r²SCAN+rVV10 run on short-circuited CoSi₂(001)/Hf₀.₅Zr₀.₅O₂(001)/CoSi₂(001) capacitor with a ferroelectric Pca2_1 film and Si-terminated electrodes, 8 cation planes thick, ordered alloy, fluorite-type CoSi2 strained to fit the film, abrupt single-domain model, polarization counted from cubic fluorite, with 1/2 O added for each outermost cation at its top interface, polarized toward the top interface, at the interface that the polarization points toward (remark: not checked against measurements; the electrode is strained by up to 5.1%) finished: N_contacts/A for O(film)–Si(electrode) = 11.4 per nm², shortest contact distance between film O and electrode Si atoms = 1.68 angstrom, mean contact distance d(O_film–Si_electrode) = 1.72 angstrom, N_contacts/A for Zr(film)–Si(electrode) = 15.1 per nm², shortest contact distance between film Zr and electrode Si atoms = 2.99 angstrom, mean contact distance d(Zr_film–Si_electrode) = 3.13 angstrom